Relaxed structures from a DFT study of interstitial B at the (114)[1-10] symmetric tilt grain boundary in C11b MoSi2

They can include metastable forms and reference structures, such as a clean host or a free molecule. Learned potentials proposed many of the starting structures, and made any amorphous part.

A slab (1 B, 48 Mo and 96 Si atoms, net moment 2.2 μB), relaxed in r2SCAN with the first 24 atoms held:
145
Lattice="6.792 -5.9819 0 6.792 5.9819 0 0 0 35.92" pbc="T T F"
Si 2.052 0.13 16.226
Si 6.58 0.13 16.226
Si 11.108 0.13 16.226
Si 6.548 -2.53 16.537
Si 4.284 3.452 16.537
Si 8.812 3.452 16.537
Mo 6.553 -5.111 17.121
Mo 4.289 0.871 17.121
Mo 8.817 0.871 17.121
Si 4.532 -1.551 17.494
Si 9.06 -1.551 17.494
Si 6.796 4.431 17.494
Si 7.612 -3.339 18.455
Si 5.348 2.643 18.455
Si 9.876 2.643 18.455
Mo 2.321 -0.945 18.718
Mo 6.849 -0.945 18.718
Mo 11.377 -0.945 18.718
Si 2.659 1.523 19.21
Si 7.187 1.523 19.21
Si 11.715 1.523 19.21
Si 4.719 -1.729 19.872
Si 9.247 -1.729 19.872
Si 6.983 4.253 19.872
Si 4.02 -2.664 6.495
Si 8.548 -2.664 6.495
Si 6.285 3.318 6.495
Mo 2.046 0.941 6.883
Mo 6.574 0.941 6.883
Mo 11.102 0.941 6.883
Si 1.989 -1.564 7.262
Si 6.516 -1.564 7.262
Si 11.045 -1.564 7.262
Si 6.567 -4.23 7.66
Si 4.303 1.751 7.66
Si 8.831 1.752 7.66
Mo 4.311 -0.801 8.267
Mo 8.839 -0.801 8.267
Mo 6.575 5.181 8.267
Si 4.335 -3.384 8.798
Si 8.863 -3.384 8.798
Si 6.599 2.598 8.798
Si 2.05 0.057 9.235
Si 6.578 0.057 9.235
Si 11.106 0.057 9.235
Mo 6.578 -2.504 9.715
Mo 4.314 3.478 9.715
Mo 8.842 3.478 9.715
Si 6.58 -5.054 10.209
Si 4.316 0.927 10.209
Si 8.844 0.928 10.209
Si 4.318 -1.641 10.687
Si 8.846 -1.641 10.687
Si 6.582 4.341 10.687
Mo 2.05 1.774 11.224
Mo 6.578 1.774 11.224
Mo 11.106 1.774 11.224
Si 2.052 -0.785 11.707
Si 6.58 -0.785 11.707
Si 11.108 -0.785 11.707
Si 6.58 -3.359 12.182
Si 4.316 2.623 12.182
Si 8.844 2.623 12.182
Mo 4.315 0.063 12.678
Mo 8.843 0.063 12.678
Mo 13.371 0.063 12.678
Si 4.314 -2.508 13.21
Si 8.842 -2.508 13.21
Si 6.578 3.474 13.21
Si 2.051 0.905 13.679
Si 6.579 0.905 13.679
Si 11.107 0.905 13.679
Mo 2.054 -1.634 14.179
Mo 6.582 -1.634 14.179
Mo 11.11 -1.634 14.178
Si 6.581 -4.227 14.678
Si 4.317 1.755 14.678
Si 8.845 1.755 14.678
Si 4.311 -0.773 15.113
Si 8.839 -0.773 15.113
Si 6.575 5.209 15.113
Mo 4.327 -3.342 15.626
Mo 8.854 -3.342 15.626
Mo 6.59 2.64 15.626
Mo 7.046 -5.198 20.283
Mo 4.783 0.784 20.285
Mo 9.31 0.785 20.286
Si 6.971 -2.633 20.78
Si 9.237 3.349 20.784
Si 4.708 3.352 20.781
Si 2.49 -0.048 21.232
Si 7.016 -0.045 21.236
Si 11.543 -0.044 21.239
Mo 4.739 -3.473 21.738
Mo 9.267 -3.473 21.731
Mo 7.003 2.51 21.737
Si 4.745 -0.902 22.273
Si 9.27 -0.897 22.276
Si 7.01 5.08 22.27
Si 7.002 -4.333 22.708
Si 4.74 1.652 22.711
Si 9.268 1.652 22.718
Mo 2.485 -1.769 23.218
Mo 7.009 -1.77 23.215
Mo 11.542 -1.765 23.213
Si 2.483 0.787 23.725
Si 7.006 0.794 23.742
Si 11.537 0.797 23.757
Si 4.739 -2.629 24.207
Si 9.277 -2.617 24.189
Si 7.017 3.365 24.202
Mo 0.222 -0.057 24.688
Mo 4.748 -0.062 24.693
Mo 9.267 -0.053 24.698
Si 7.004 -3.481 25.201
Si 4.76 2.523 25.221
Si 9.287 2.514 25.248
Si 2.489 -0.907 25.716
Si 6.997 -0.921 25.698
Si 11.535 -0.896 25.71
Mo 11.536 1.637 26.213
Mo 2.497 1.659 26.152
Mo 7.002 1.669 26.198
Si 4.737 -1.776 26.708
Si 9.233 -1.776 26.678
Si 7.004 4.21 26.693
Si 7.202 -5.225 27.087
Si 4.728 0.768 27.11
Si 9.28 0.781 27.145
Mo 6.976 -2.646 27.621
Mo 4.706 3.346 27.639
Mo 9.283 3.345 27.661
Si 6.982 -0.005 28.156
Si 11.389 -0.199 28.268
Si 2.471 -0.048 28.302
B 5.908 -4.689 28.469
Si 9.218 -3.474 28.611
Si 6.972 2.658 28.746
Si 4.621 -3.288 28.839
Mo 6.983 5.163 28.974
Mo 4.795 -0.865 29.071
Mo 9.141 -0.948 29.065
Si 4.563 1.537 29.43
Si 9.009 1.472 29.483
Si 6.93 -1.395 30.101

A slab (48 Mo and 96 Si atoms, net moment 1.6 μB), relaxed in r2SCAN with the first 24 atoms held:
144
Lattice="6.792 -5.9819 0 6.792 5.9819 0 0 0 35.92" pbc="T T F"
Si 2.052 0.13 16.226
Si 6.58 0.13 16.226
Si 11.108 0.13 16.226
Si 6.548 -2.53 16.537
Si 4.284 3.452 16.537
Si 8.812 3.452 16.537
Mo 6.553 -5.111 17.121
Mo 4.289 0.871 17.121
Mo 8.817 0.871 17.121
Si 4.532 -1.551 17.494
Si 9.06 -1.551 17.494
Si 6.796 4.431 17.494
Si 7.612 -3.339 18.455
Si 5.348 2.643 18.455
Si 9.876 2.643 18.455
Mo 2.321 -0.945 18.718
Mo 6.849 -0.945 18.718
Mo 11.377 -0.945 18.718
Si 2.659 1.523 19.21
Si 7.187 1.523 19.21
Si 11.715 1.523 19.21
Si 4.719 -1.729 19.872
Si 9.247 -1.729 19.872
Si 6.983 4.253 19.872
Si 4.022 -2.664 6.495
Si 8.549 -2.664 6.495
Si 6.285 3.318 6.495
Mo 2.046 0.941 6.883
Mo 6.574 0.941 6.883
Mo 11.102 0.941 6.883
Si 1.989 -1.564 7.262
Si 6.517 -1.564 7.262
Si 11.045 -1.564 7.262
Si 6.567 -4.23 7.659
Si 4.303 1.751 7.659
Si 8.831 1.752 7.659
Mo 4.311 -0.801 8.266
Mo 8.839 -0.801 8.266
Mo 6.575 5.181 8.266
Si 4.335 -3.384 8.798
Si 8.863 -3.384 8.798
Si 6.599 2.598 8.798
Si 2.05 0.057 9.235
Si 6.578 0.057 9.235
Si 11.106 0.057 9.235
Mo 6.578 -2.504 9.714
Mo 4.314 3.478 9.714
Mo 8.842 3.478 9.714
Si 6.58 -5.055 10.209
Si 4.316 0.927 10.209
Si 8.844 0.927 10.209
Si 4.318 -1.641 10.687
Si 8.846 -1.641 10.687
Si 6.582 4.341 10.687
Mo 2.05 1.774 11.224
Mo 6.578 1.774 11.224
Mo 11.106 1.774 11.224
Si 2.053 -0.785 11.706
Si 6.581 -0.785 11.706
Si 11.109 -0.785 11.706
Si 6.58 -3.359 12.182
Si 4.316 2.623 12.182
Si 8.844 2.623 12.182
Mo 4.315 0.063 12.678
Mo 8.843 0.063 12.678
Mo 13.371 0.063 12.678
Si 4.314 -2.508 13.21
Si 8.842 -2.508 13.21
Si 6.578 3.474 13.21
Si 2.051 0.905 13.679
Si 6.579 0.905 13.679
Si 11.107 0.905 13.679
Mo 2.054 -1.634 14.178
Mo 6.582 -1.634 14.178
Mo 11.11 -1.634 14.178
Si 6.581 -4.227 14.678
Si 4.317 1.755 14.678
Si 8.845 1.755 14.678
Si 4.311 -0.773 15.113
Si 8.839 -0.773 15.113
Si 6.575 5.209 15.113
Mo 4.327 -3.341 15.626
Mo 8.855 -3.341 15.626
Mo 6.591 2.641 15.626
Mo 7.046 -5.2 20.283
Mo 4.782 0.783 20.281
Mo 9.309 0.783 20.28
Si 6.971 -2.636 20.78
Si 4.707 3.35 20.783
Si 9.235 3.35 20.783
Si 2.488 -0.048 21.237
Si 7.016 -0.046 21.236
Si 11.544 -0.048 21.237
Mo 4.739 -3.476 21.729
Mo 9.266 -3.476 21.73
Mo 7.002 2.508 21.734
Si 4.747 -0.904 22.272
Si 9.271 -0.904 22.271
Si 7.009 5.085 22.284
Si 7.003 -4.335 22.717
Si 4.737 1.649 22.712
Si 9.269 1.649 22.712
Mo 2.488 -1.771 23.212
Mo 7.014 -1.772 23.208
Mo 11.54 -1.771 23.212
Si 2.48 0.783 23.739
Si 7.009 0.791 23.735
Si 11.539 0.783 23.739
Si 4.751 -2.63 24.196
Si 9.272 -2.63 24.196
Si 7.011 3.361 24.202
Mo 0.219 -0.062 24.703
Mo 4.752 -0.059 24.687
Mo 9.271 -0.06 24.687
Si 7.011 -3.499 25.227
Si 4.737 2.514 25.227
Si 9.284 2.514 25.227
Si 2.479 -0.898 25.725
Si 7.01 -0.933 25.69
Si 11.542 -0.898 25.725
Mo 2.484 1.641 26.174
Mo 11.537 1.641 26.173
Mo 7.011 1.656 26.191
Si 4.756 -1.79 26.668
Si 9.269 -1.789 26.668
Si 7.013 4.219 26.703
Si 4.75 0.755 27.111
Si 9.274 0.755 27.111
Si 7.011 -5.143 27.273
Mo 7.013 -2.604 27.636
Mo 4.704 3.335 27.635
Mo 9.321 3.336 27.636
Si 7.012 0.013 28.153
Si 2.46 -0.095 28.256
Si 11.564 -0.094 28.255
Si 4.809 -3.462 28.628
Si 9.217 -3.458 28.628
Si 7.012 2.614 28.688
Mo 4.812 -0.937 29.042
Mo 9.212 -0.934 29.041
Mo 7.012 5.052 29.023
Si 4.461 1.451 29.414
Si 9.559 1.454 29.414
Si 7.011 -1.308 30.087
